Simulation summary

Within PBEsol, TiCrCo4 (F-43m, No. 216) ((001) plane strained biaxially by -2.25%, remaining dimensions unchanged) is found to have a density of states within about 0.2 eV of the Fermi level of 1.476 states/eV per atom, a spin polarisation near the Fermi level of -12.48 % and a largest spin moment on one atom of 2.373 μB.
Within r2SCAN+rVV10, GeSn2C2 (Imm2, No. 44) (under 1 GPa) (remark: doubtful: the average over energy may be far from the value at the Fermi level itself, and can even change the other way) is found to have a density of states within about 0.2 eV of the Fermi level of 0.287 states/eV per atom.
Within PBEsol, CrGeSeTe (R3m, No. 160) is found to have a density of states within about 0.2 eV of the Fermi level of 0.342 states/eV per atom, a mean Fermi velocity of 6.663 10⁵ m/s, a spin polarisation near the Fermi level of 98.92 % and a largest spin moment on one atom of 3.561 μB.
Within PBE, NiAuCu2In2 (P3m1) is found to have a density of states within about 0.2 eV of the Fermi level of 0.292 states/eV per atom.
AlCu (Pm-3m, No. 221) was studied in r²SCAN, where its density of states within about 0.2 eV of the Fermi level equals 0.313 states/eV per atom and its mean Fermi velocity equals 9.155 10⁵ m/s.
ordered Sr0.5Ca0.5TaO3 (I-42m, No. 121) (under 12 GPa) was studied in vdW-DF, where its density of states within about 0.2 eV of the Fermi level equals 0.279 states/eV per atom.
Within WC, NiFe5Pt2 (Cmmm, No. 65) is found to have a density of states within about 0.2 eV of the Fermi level of 0.848 states/eV per atom, a spin polarisation near the Fermi level of -59.78 % and a largest spin moment on one atom of 2.802 μB.
MnFeAs (P-62m) was studied in PBEsol (remark: doubtful), where its density of states within about 0.2 eV of the Fermi level equals 0.489 states/eV per atom and its spin polarisation near the Fermi level equals -34.87 %.
Within PBEsol, Sr2ZrRuO6 (I4/m, No. 87) ((001) plane strained biaxially by +3.6%, remaining dimensions unchanged) is found to have a density of states within about 0.2 eV of the Fermi level of 0.280 states/eV per atom, a spin polarisation near the Fermi level of -94.53 %, a largest spin moment on one atom of 1.400 μB, an energy relative to the unstrained cell of 36.48 meV/atom and a mean in-plane stress, positive in tension of 11.99 GPa.
Within PBEsol, PdPtNi2Si4 (Pm, No. 6) (under uniaxial strain of +4.5% in the [010] direction) is found to have a density of states within about 0.2 eV of the Fermi level of 0.242 states/eV per atom, an energy relative to the unstrained cell of 8.738 meV/atom and a uniaxial stress, positive in tension of 5.072 GPa.
Li2PtGa (F-43m, No. 216) was studied in optB88-vdW, where its density of states within about 0.2 eV of the Fermi level equals 0.339 states/eV per atom and its mean Fermi velocity equals 8.585 10⁵ m/s.
CaZrFe4 (F-43m) was studied in PBE, where its density of states within about 0.2 eV of the Fermi level equals 0.758 states/eV per atom, its spin polarisation near the Fermi level equals 15.90 % and its largest spin moment on one atom equals 1.700 μB.
Within LDA, Cu3Au-type TaIr3 ((001) plane strained biaxially by +2.25%, remaining dimensions unchanged) is found to have a density of states within about 0.2 eV of the Fermi level of 0.409 states/eV per atom and a mean Fermi velocity of 5.678 10⁵ m/s.
Within PBEsol, TiMoVN3 (Imm2) (at 9 GPa) is found to have a density of states within about 0.2 eV of the Fermi level of 0.614 states/eV per atom.
B2 AlRu (-3% uniaxial deformation along [111], cell otherwise fixed) was studied in LDA, where its density of states within about 0.2 eV of the Fermi level equals 0.719 states/eV per atom, its mean Fermi velocity equals 6.001 10⁵ m/s, its energy relative to the unstrained cell equals 16.08 meV/atom and its uniaxial stress, positive in tension equals -14.36 GPa.
AlBNP (P-6m2, No. 187) was studied in LDA, where its density of states within about 0.2 eV of the Fermi level equals 0.514 states/eV per atom and its mean Fermi velocity equals 3.669 10⁵ m/s.
Cd5Sn (R32, No. 155) (+1% equibiaxial strain in (0001)) was studied in PBE, where its density of states within about 0.2 eV of the Fermi level equals 0.431 states/eV per atom and its mean in-plane stress, positive in tension equals 0.757 GPa.
ZrMoN2 (P-6m2) was studied in r²SCAN, where its density of states within about 0.2 eV of the Fermi level equals 0.451 states/eV per atom and its mean Fermi velocity equals 2.653 10⁵ m/s.
Within PBEsol, LiAg2As (Fm-3m, No. 225) is found to have a density of states within about 0.2 eV of the Fermi level of 0.144 states/eV per atom.
Within rSCAN, Zr2AgCuSi4 (P-4m2) is found to have a density of states within about 0.2 eV of the Fermi level of 0.379 states/eV per atom.
ZrIr4Hg (F-43m, No. 216) (constrained to the ZrIr4In lattice) was studied in PBE, where its density of states within about 0.2 eV of the Fermi level equals 0.900 states/eV per atom.
BaNaSi4 (P2/m) was studied in PBEsol, where its density of states within about 0.2 eV of the Fermi level equals 0.346 states/eV per atom.
InNbP2Cl2 (P2/m, No. 10) was studied in vdW-DF-C09 (remark: doubtful), where its density of states within about 0.2 eV of the Fermi level equals 0.502 states/eV per atom.
NbMoN2 (P-6m2) (at 5 GPa) was studied in PBEsol, where its density of states within about 0.2 eV of the Fermi level equals 0.428 states/eV per atom and its mean Fermi velocity equals 5.078 10⁵ m/s.